Computed values

formula, symmetry, theory, computed band gap [eV]
R-phase BFO, -, r²SCANh, 3.17
Ni7SnTa16O48, No. 2, r²SCAN+U, 1.10